compound & space group & functional & net magnetization [μ_B/atom] \\
\hline
SnZr3O8 & P-43m & r²SCAN & 0.00 \\
Sr6ZrO8 & Fm-3m & r²SCAN & 0.00 \\